## cubic CuGaAl intermetallic in #216
DFT-r2SCAN results
ΔE_f: -0.17 eV/atom

## orthorhombic ordered Ga0.5Al0.5N in #33
AMSET (on r2SCAN's bands) results
μ_n (photodiode): 842.8 cm²/Vs
μ_h (photodiode): 56.3 cm²/Vs